Simulation summary

## MgO, Pb dopant on a Mg site, neutral
r²SCAN results
displacement of Pb from the lattice site: 0.00 Å